Q: What does GGA-PBE give for Ti2CN (C2/m)?
A: The density of states within about 0.4 eV of the Fermi energy is 0.320 states/eV per atom and the ΔE relative to the Cm configuration is 2.970 meV/atom.

Q: What does DFT-LDA give for the tantalum vanadium nitride Ta5V3N8 (Fmm2)?
A: The density of states within about 0.4 eV of the Fermi energy is 0.134 states/eV per atom.

Task: estimate the GGA-PBEsol result for Nb4Co7Cu (P2/m) (+0.5% uniaxial strain along [001]).
Answer: density of states within about 0.4 eV of the Fermi energy 1.456 states/eV per atom, elastic strain energy 0.296 meV/atom and tension-positive uniaxial stress 1.330 GPa

Task: estimate the DFT-LDA result for the vanadium cobalt nickel silicide VCo2NiSi2 (Pmc21) ((001) biaxial strain, ε = +1.6%).
Answer: density of states within about 0.4 eV of the Fermi energy 0.982 states/eV per atom, spin polarisation of the electronic states near the Fermi level 13.58 % and highest spin moment of any atom 1.026 Bohr magnetons

Task: estimate the GGA-PBEsol result for the titanium nickel arsenide TiNi4As2 (P42/mnm) (uniaxial strain ∥ [110]: +1.5%).
Answer: density of states within about 0.4 eV of the Fermi energy 0.813 states/eV per atom, elastic strain energy 1.444 meV/atom and tension-positive uniaxial stress 2.450 GPa

Task: estimate the WC result for Li13Sn5 intermetallic (P-3m1).
Answer: density of states within about 0.4 eV of the Fermi energy 0.189 states/eV per atom

Q: What does DFT-LDA give for the niobium molybdenum sulfide NbMo3S8 (Imm2) ((010) biaxial strain, ε = +2.4%) (remark: doubtful)?
A: The density of states within about 0.4 eV of the Fermi energy is 0.234 states/eV per atom.

Q: What does optB88-vdW give for the tantalum vanadium rhenium sulfide TaV2ReS8 (P2/m) (cell parameters taken from TaW2ReS8)?
A: The density of states within about 0.4 eV of the Fermi energy is 0.644 states/eV per atom.

Q: What does GGA-PBE give for the barium manganese mercury sulfide Ba2MnHgS4 (P4/mmm) (ferromagnetic (001) planes stacked antiferromagnetically) (remark: doubtful)?
A: The density of states within about 0.4 eV of the Fermi energy is 0.242 states/eV per atom.

Task: estimate the GGA-PBEsol result for Pt4Ni4Ge3Si5 (Pm).
Answer: density of states within about 0.4 eV of the Fermi energy 0.289 states/eV per atom

Q: What does GGA-PBEsol give for the niobium chromium phosphide NbCrP (Pnma)?
A: The density of states within about 0.4 eV of the Fermi energy is 0.805 states/eV per atom, the spin polarisation of the electronic states near the Fermi level is 17.66 % and the highest spin moment of any atom is 1.364 Bohr magnetons.

Task: estimate the GGA-PBEsol result for arsenopyrite-type cobalt diantimonide (uniaxial strain ∥ [100]: -2.4%).
Answer: density of states within about 0.4 eV of the Fermi energy 0.273 states/eV per atom, elastic strain energy 6.079 meV/atom and tension-positive uniaxial stress -4.114 GPa